{"compound": "CaSb₂F₁₂", "space_group": "No. 2", "method": "r²SCAN+rVV10", "electron mass within layers [m_e]": 0.89, "electron density of states mass [m_e]": 0.86, "effective density of conduction states at 300 K [per cm³]": 2e+19, "distance to the next conduction band [eV]": 0.88, "hole mass [m_e]": 41, "hole mass within layers [m_e]": 43}
{"compound": "C₇H₇CoNO₆", "space_group": "No. 15", "method": "r²SCAN+rVV10", "electron mass within layers [m_e]": 4.6, "electron density of states mass [m_e]": 5.2, "effective density of conduction states at 300 K [per cm³]": 2.9e+20, "distance to the next conduction band of its spin [eV]": 0.01, "hole density of states mass [m_e]": 23, "effective density of valence states at 300 K [per cm³]": 2.8e+21}
{"compound": "C₆H₄Ag₂AsNO₆", "space_group": "No. 4", "method": "r²SCAN+rVV10", "electron mass within layers [m_e]": 5.0, "electron density of states mass [m_e]": 7.5, "effective density of conduction states at 300 K [per cm³]": 5.1e+20, "distance to the next conduction band [eV]": 0.00, "hole mass [m_e]": 1.7, "hole mass within layers [m_e]": 1.1}
{"compound": "CdCa₂Br₆", "space_group": "No. 12", "method": "r²SCAN+rVV10", "electron mass within layers [m_e]": 0.41, "electron density of states mass [m_e]": 0.43, "effective density of conduction states at 300 K [per cm³]": 7e+18, "distance to the next conduction band [eV]": 1.49, "hole mass [m_e]": 1.6, "hole mass within layers [m_e]": 4.3}
{"compound": "Ge₃As₂P", "space_group": "No. 12", "method": "r²SCAN+rVV10", "electron mass within layers [m_e]": 0.34, "electron density of states mass [m_e]": 0.81, "effective density of conduction states at 300 K [per cm³]": 1.8e+19, "distance to the next conduction band [eV]": 0.11, "hole mass [m_e]": 0.35, "hole mass within layers [m_e]": 0.63}
{"compound": "Li₂TeO₃", "space_group": "No. 2", "method": "r²SCAN+rVV10", "electron mass within layers [m_e]": 0.95, "electron density of states mass [m_e]": 1.2, "effective density of conduction states at 300 K [per cm³]": 3.3e+19, "distance to the next conduction band [eV]": 0.51, "hole mass [m_e]": 4.8, "hole mass within layers [m_e]": 4.1}
{"compound": "AlPbBrCl₄", "space_group": "No. 12", "method": "r²SCAN+rVV10", "electron mass within layers [m_e]": 0.52, "electron density of states mass [m_e]": 4.6, "effective density of conduction states at 300 K [per cm³]": 2.5e+20, "distance to the next conduction band [eV]": 0.07, "hole mass [m_e]": 2.0, "hole mass within layers [m_e]": 1.7}
{"compound": "IrZn₂Br₈", "space_group": "No. 12", "method": "r²SCAN+rVV10", "electron mass within layers [m_e]": 4.8, "electron density of states mass [m_e]": 6.7, "effective density of conduction states at 300 K [per cm³]": 4.4e+20, "distance to the next conduction band of its spin [eV]": 2.03, "hole mass [m_e]": 3.3, "hole mass within layers [m_e]": 2.6}
{"compound": "YS₂H₂I", "space_group": "No. 11", "method": "r²SCAN+rVV10", "electron mass within layers [m_e]": 0.64, "electron density of states mass [m_e]": 0.84, "effective density of conduction states at 300 K [per cm³]": 1.9e+19, "distance to the next conduction band [eV]": 0.71, "hole mass [m_e]": 1.8, "hole mass within layers [m_e]": 1.9}
{"compound": "Ta₂CrF₁₂", "space_group": "No. 2", "method": "r²SCAN+U+rVV10", "electron mass within layers [m_e]": 26, "electron density of states mass [m_e]": 12, "effective density of conduction states at 300 K [per cm³]": 1e+21, "distance to the next conduction band of its spin [eV]": 0.15, "distance to the conduction bottom of the other spin [eV]": 0.20, "hole density of states mass [m_e]": 18}
{"compound": "ThSe2Cl2", "space_group": "C2/m", "method": "r²SCAN+rVV10", "electron mass within layers [m_e]": 0.47, "electron density of states mass [m_e]": 2.0, "effective density of conduction states at 300 K [per cm³]": 7.1e+19, "distance to the next conduction band [eV]": 0.77, "hole mass [m_e]": 1.3, "hole mass within layers [m_e]": 2.0}
{"compound": "anorpiment (As2S3)", "space_group": "P-1", "method": "r²SCAN+rVV10", "electron mass within layers [m_e]": 1.4, "electron density of states mass [m_e]": 2.1, "effective density of conduction states at 300 K [per cm³]": 7.5e+19, "distance to the next conduction band [eV]": 0.16, "hole mass [m_e]": 1.3, "hole mass within layers [m_e]": 1.8}
{"compound": "MgPTe₃", "space_group": "No. 12", "method": "r²SCAN+rVV10", "electron mass within layers [m_e]": 0.37, "electron density of states mass [m_e]": 0.77, "effective density of conduction states at 300 K [per cm³]": 1.7e+19, "distance to the next conduction band [eV]": 0.16, "hole mass [m_e]": 0.66, "hole mass within layers [m_e]": 0.48}
{"compound": "C₄H₉CuNO₃", "space_group": "No. 14", "method": "r²SCAN+rVV10", "electron mass within layers [m_e]": 43, "electron density of states mass [m_e]": 25, "effective density of conduction states at 300 K [per cm³]": 3.1e+21, "distance to the next conduction band of its spin [eV]": 0.00, "hole mass [m_e]": 46, "hole mass within layers [m_e]": 35}
{"compound": "TiOI", "space_group": "No. 59", "method": "r²SCAN+U+rVV10", "electron mass within layers [m_e]": 0.88, "electron density of states mass [m_e]": 1.8, "effective density of conduction states at 300 K [per cm³]": 5.8e+19, "distance to the next conduction band of its spin [eV]": 0.98, "distance to the conduction bottom of the other spin [eV]": 0.70, "hole mass [m_e]": 3.2}
{"compound": "AgC₅O₃NH₄S", "space_group": "No. 5", "method": "r²SCAN+rVV10", "electron mass within layers [m_e]": 3.0, "electron density of states mass [m_e]": 8.7, "effective density of conduction states at 300 K [per cm³]": 6.5e+20, "distance to the next conduction band [eV]": 0.03, "hole mass [m_e]": 5.8, "hole mass within layers [m_e]": 4.4}